Calculated properties

Compound; Symmetry; Case; Functional; Remark; Result
(0 1 -1)/(-5 8 -3) asymmetric tilt boundary of fcc iridium with a 38.2° rotation around the common [111] axis; -; -; RPBE; not checked against measurements; grain-boundary energy γGB 1.66 J/m2
gaseous V(O)H3⁺; -; doublet, rearranged, cation of: trihydridooxovanadium; ωB97X-D3(BJ); lacks the spin-orbit correction; "V–O distance 1.727 Å; d_min(V–H) 1.985 Å"
pristine (100) surface of TiN; -; "tetrakis(dimethylamido)hafnium adsorbed on a full inhibitor layer of butanal (bound by butanal → C4H7O* + ½ H2; 5.6 per nm²), less one molecule per cell,, lateral cell area: 1.78 nm²"; transition-state theory on r2SCAN+rVV10; "not checked against measurements; with estimated vibrations"; "activation energy of non-dissociative desorption at 250 °C (Arrhenius) 0.72 eV; log10 of the frequency factor for molecular desorption in s⁻¹ at 250 °C 19.1; log10(k_des/s⁻¹) for molecular desorption at 150 °C 10.4; log10(k_des/s⁻¹) for molecular desorption at 250 °C 12.1"
amorphous InGaZnO4 with a low mass density of 5.53 g cm⁻³; -; In atom (bonded to 6 O at 2.07 to 2.25 Å), quenched, defect-free, sample ID 5; r2SCAN; "such values missed their lab check, which had only other elements; a learned potential made the glass; the sign means little, as η is near 1"; "QCC C_Q for In-115 -153 MHz; asymmetry parameter of the nuclear quadrupole interaction 0.94"
one W atom on free-standing monolayer 1H-MoS2 with two neighbouring S vacancies in the upper face; -; -; RPBE on r2SCAN+rVV10 geometries; the same calculation in r2SCAN+rVV10 missed its lab check; "saddle-point energy for passing through, measured from the free-atom limit -2.11 eV; ΔETS for passing through the sheet (ref. adatom on pristine sheet) -0.81 eV"
amorphous Si3N4 surface with 4.3 NH2 nm⁻² and 4.3 NH nm⁻²; -; full inhibitor layer of pyrrole (bound by pyrrole → C4H4N* + H*, opening a bond of the surface), grafting density 1.7 molecules/nm², 1.16 nm² simulation cell; r2SCAN+rVV10; "one more molecule would fit; one patch of a glass that a learned potential made; sensitive to the site; the slab has a lower form; this layer may not form"; "average nitrogen–silicon distance for the bonds that attach the adsorbate to the surface 1.76 Å; mean net Bader charge of the largest adsorbed fragment per molecule -0.83 e; difference in cell dipole moment, inhibited minus uninhibited surface (positive if its positive end points outward) -0.35 e Å"
N vacancy in the near-interface region of SiO2 on polar-face GaN; -; 3.9 Å into GaN from interface 1, Ga-polarity (0001) face of GaN touching SiO2, 4 bonds to Ga; HISS; "one site in one model; not converged with the cell's size; the same calculation in HSE06 missed its lab check"; trap energy ET − EV for the +3/+1 transition, with respect to the GaN valence band 0.90 eV
Langmuir–Hinshelwood step H2O* + O* → 2 OH* on the Al termination of Al3Ti(110); -; -; harmonic transition-state theory on r2SCAN+rVV10//rev-vdW-DF2; the same calculation in rev-vdW-DF2 missed its lab check on barriers; "common logarithm of the rate constant of the forward reaction in s⁻¹ per site, at 200 °C and unit coverages 10.5; common logarithm of the rate constant of the forward reaction in s⁻¹ per site, at 300 °C and unit coverages 10.7; common logarithm of the rate constant of the forward reaction in s⁻¹ per site, at 400 °C and unit coverages 10.8; lg(k_rev/s⁻¹) at 300 °C, site-normalised, unit coverages 9.2"
*SiBrI2 → *SiI2 + *Br on C54-TiSi2(111) (Si-terminated); -; -; harmonic transition-state theory on RPBE//rev-vdW-DF2; -; "log10 of the forward rate constant in s⁻¹ at 200 °C 11.4; log10 of the forward rate constant in s⁻¹ at 300 °C 11.6; log10 of the forward rate constant in s⁻¹ at 400 °C 11.7; lg(k_rev/s⁻¹) at 300 °C, site-normalised, unit coverages 10.5"
sp²-bonded amorphous BN; -; reaction B-N + HF → B-F + H-N of one molecule with one B-N bond, in the reaction product formed at one typical 1.46 Å bond, where the attacked B had 3 N ligands and the departing N bound 3 B at 121° and 129° to that bond; r2SCAN+rVV10; the glass is a bond-switching model; "distance between the attacked B and the leaving N 2.31 Å; distance between the attacked B and the F of the molecule 1.35 Å; F(molecule)–H(transferred) distance 2.04 Å; d(N_leaving–H_transferred) 1.01 Å"
monoclinic HfO2; P21/c; Nb on Hf's site, charge -1, spin 1, about C1 symmetry, nucleus: Nb with 7 O at 2.11 to 2.28 Å, part of the defect and with the most spin; PBEsol on HSE06 geometries; "transition-metal guests' couplings missed their lab check; the orbital term is left out, and may be large"; dipolar ⁹³Nb hyperfine coupling T (A∥ = A_iso + 2T) 25.0 MHz
amorphous In-Ga oxide (In:Ga = 1:1); -; "Ga atom (neighbours O at 1.82, 1.85, 1.86 and 1.87 Å; nearest metal Ga at 3.05 Å; 4.58 Å from the defect) at an O vacancy (charge +1; the missing O was bonded to 3 Ga; nearest metals Ga at 1.8 Å, Ga at 2.0 Å, Ga at 2.5 Å, In at 3.4 Å and Ga at 3.9 Å)"; r2SCAN; "a learned potential made the glass; it may ionize in a larger cell; this form is never the stable one in HSE06"; "integrated s spin density within the atom's PAW sphere 0.007 electrons; p-electron spin moment of the atom within its PAW sphere 0.004 electrons; atomic d spin population ρd within the PAW radius 0.001 electrons"
In at the Σ11 (332)[1-10] symmetric tilt grain boundary in bcc Mo; -; one Mo atom replaced by solute per 0.93 nm² of GB, 0.7 Å from the boundary plane; r2SCAN; this method missed its lab check; energy of the segregated solute minus that of the solute on a substitutional site in bulk Mo -0.39 eV
Ir(CH2CHCH2)2(CH2CCH2)* → Ir(CH2CHCH2)2* + CH2CCH2* on Si-terminated IrSi(011) (b < a < c); -; -; harmonic transition-state theory on optB88-vdW//rev-vdW-DF2; "the same calculation in rev-vdW-DF2 missed its lab check on barriers; the barrier may be far too high, as the path may not begin at the reactant's lowest pose; no saddle was found on the path"; "log10 of the forward rate constant in s⁻¹ at 200 °C 5.3; log10 of the forward rate constant in s⁻¹ at 300 °C 7.0; log10 of the forward rate constant in s⁻¹ at 400 °C 8.2; lg(k_rev/s⁻¹) at 300 °C, site-normalised, unit coverages 7.3"
amorphous In-Ga-Zn oxide (In:Ga:Zn = 1:3:2); -; Zn atom (bonded to 4 O at 1.97 to 2.14 Å), defect-free, quenched sample 5; LAK on r2SCAN geometries; "such values missed their lab check; a learned potential made the glass"; ⁶⁷Zn quadrupole coupling C_Q (eQV_zz/h) -18.5 MHz
cubic Laves phase Al2La; Fd-3m; -; r2SCAN; not checked against measurements; (ħω_p)² 14.3 eV²